Computed values

At the r²SCAN level, the (1 0 0) ZrScMg surface (I4mm, tetragonal) (film thickness 8.0 Å) shows an E_vac − E_F of 3.14 eV.
According to r²SCAN, a neutral As vacancy defect (v_As) in ZnYAsO (R-3m, rhombohedral) (vs. pure elements, 32 atoms/cell) (remark: doubtful) has a formation energy of 2.81 eV.
According to HSE06+D3(BJ), a two-dimensional crystal of PtHfSe2Te2 (Cm, monoclinic) (1 monolayer) (remark: doubtful) has an electron affinity (EA) of 4.53 eV.
According to GGA-PBEsol, Al2CuIr2CrZr2 (P-4m2, tetragonal) has a D(E) averaged from about 0.4 eV below to about 0.4 eV above E_F of 0.503 states/eV per atom, a spin polarization around the Fermi energy of -35.02 % and a highest spin magnetic moment among all atomic sites of 1.779 μB.
At the optB88-vdW level, a (10-10) thin film of CuMg5 (film thickness ca. 9 Å, Miller–Bravais indices {11-20} in the underlying hexagonal lattice) shows a D(E) averaged from about 0.2 eV below to about 0.2 eV above E_F of 0.484 states/eV per atom.
At the r²SCAN level, a neutral In vacancy (site 2 of 2) in MgIn2Po4 (I-4) (35-atom cell) shows a theoretical width of the largest electronic gap close to E_F of 0.731 eV and a theoretical electronic gap between occupied and empty levels of 0.000 eV.
According to MS-B86bl, the (1 0 0) Pd2NpSi2 surface (I4/mmm, tetragonal) (film thickness 4.0 Å) (remark: not the ground state; doubtful: it includes the strain energy of another functional's geometry) has a surface energy of 1.61 J m⁻².
According to HSE06, the (1 0 1) Zn5La4Ca surface (P4/mmm, tetragonal) (film thickness 10.8 Å) (remark: doubtful) has a D(E) averaged from about 0.2 eV below to about 0.2 eV above E_F of 0.708 states/eV per atom.
At the PET-MAD-S 1.6 (machine-learned potential) level, Mo3V (Immm, orthorhombic) shows a modulus of rigidity (Hill average) of 92.26 GPa, an aggregate Young's modulus Y (VRH) of 237.5 GPa, a ν (Hill average) of 0.287, a longitudinal wave velocity of the polycrystalline aggregate of 5.755 km s⁻¹, a polycrystalline shear wave velocity of 3.144 km s⁻¹ and a Debye temperature from elastic constants of 422.6 K.
According to r²SCAN, a neutral Cd vacancy defect (v_Cd) in CdO (I4/m, tetragonal) (supercell size: 24 atoms) has a total magnetic moment per cell of 2 μB.
According to HSE06, P substituting for O (P_O) (2-fold site) in VCdNaO4 (Cmcm, orthorhombic) (1 out of 16) (remark: doubtful: the result may have an error that comes from the set-up or the analysis) has a highest spin magnetic moment among all atomic sites of 0.467 μB.
According to r²SCAN, La2PdN2 (I4/mmm) has a bulk elastic modulus of 116 GPa.
At the GGA-PBEsol level, Eu substituting for Ga (site 3 of 5) in Ga5N3P2 (R3m) (1 in 15) (remark: doubtful: the cell's symmetry or starting geometry may have kept it from a lower structure) shows a lattice parameter a of 3.387 Å, a c of 44.57 Å, a ⟨d_NN⟩ at the dopant site of 2.246 Å and a relative change in mean atomic volume of 1.265 %.
At the GGA-PBEsol level, the (11-20) surface of CaTlSbCl6 (P312) (7.0 Å film) shows an electron affinity (EA) of 3.63 eV.
According to r²SCAN, As substituting for Te (site 3 of 3) in Ag2SnTe3 (Cc) (1 in 18) has a lattice parameter a of 7.818 Å, a unit cell dimension b of 13.69 Å, a c of 7.835 Å, a ⟨d⟩ from the doped site to its 4 NNs of 2.543 Å and a relative change in mean atomic volume of -1.665 %.
According to HSE06, Si substituting for Al (Si_Al) in AlV3Zr2 (R-3m, rhombohedral) (1 out of 4) has a D(E) averaged from about 0.4 eV below to about 0.4 eV above E_F of 1.075 states/eV per atom.